First-principles data

Au4Cu5Zn (C2/m) by HSE06 (remark: doubtful: it includes the strain energy of another functional's geometry) => ΔE_f -0.1 eV/atom
lanthanum yttrium bismuth antimonide La2Y2BiSb (Imma) by HSE06 => longitudinal wave velocity of the polycrystalline aggregate 3.952 km s⁻¹, polycrystalline transverse sound velocity 2.312 km s⁻¹, Debye temperature (elastic) 240.8 K
Ni-Ag-Cu compound NiAg2Cu4 (I4mm), neutral nickel-on-copper antisite defect (Ni_Cu) (next to 12 Cu and 1 Ni), calculated in a cell of 35 atoms by r²SCAN+rVV10 => electronic density of states near the Fermi level (within about 0.4 eV) 0.464 states/eV per atom
Ti-V-Sn compound TiV5Sn2 (P-4m2) by LDA => electronic density of states near the Fermi level (within about 0.4 eV) 1.454 states/eV per atom